Calculated properties

Formula & System & Method & Remark & Result \\
\hline
amorphous hydrogenated silicon carbonitride (a-SiCN:H) containing 39 at.% hydrogen (Si₃₆N₂₂C₂₈H₅₄ model) & reaction Si-N + HCl → Si-Cl + H-N of one molecule with one Si-N bond, at one 1.77 Å bond picked for a low transition state, with the attacked Si bonded to 1 H, 1 N and 2 C, and the leaving N to 1 H and 2 Si at angles of 114° and 121° to the bond & PBE0-D3(BJ) on r²SCAN+rVV10 geometries & the glass is a bond-switching model; the highest of 2 saddles; a higher saddle may lie on the way & calculated HOMO–LUMO gap of the transition-state cell at Γ 5.62 eV \\
borophosphosilicate glass with three B and two P to 14 Si (modelled as Si28B6P4O75) & reaction P-O + H2O → P-OH + H-O of one molecule with one P-O bond, at one 1.58 Å bond picked for a low transition state, with the attacked P bonded to 4 O, and the leaving O to 1 P and 1 Si at an angle of 131° to the bond & PBE0-D3(BJ) on r²SCAN+rVV10 geometries & the glass is a bond-switching model & calculated HOMO–LUMO gap at Γ of the initial molecule-free cell 7.73 eV; calculated E_g (supercell, Γ, pre-reaction complex) 7.74 eV; calculated Γ-point electronic gap of the cell in the reaction's final state 7.83 eV \\
Ta₃N₅ glass & reaction Ta-N + HF → Ta-F + H-N of one molecule with one Ta-N bond, at one 2.08 Å bond picked for a low transition state, with the attacked Ta bonded to 6 N, and the leaving N to 3 Ta at angles of 90° and 100° to the bond & PBE0-D3(BJ) on r²SCAN+rVV10 geometries & a learned potential made the glass & calculated HOMO–LUMO gap at Γ of the initial molecule-free cell 3.08 eV \\
Hf₂Si₂O₅N₂ glass & reaction Hf-O + H2O → Hf-OH + H-O of one molecule with one Hf-O bond, at one 2.11 Å bond picked as typical, with the attacked Hf bonded to 4 O and 2 N, and the leaving O to 1 Si and 2 Hf at angles of 97° and 100° to the bond & PBE0-D3(BJ) on r²SCAN+rVV10 geometries & a learned potential made the glass; the attacked bond doesn't fully break; a higher saddle may lie on the way & calculated HOMO–LUMO gap of the transition-state cell at Γ 5.15 eV \\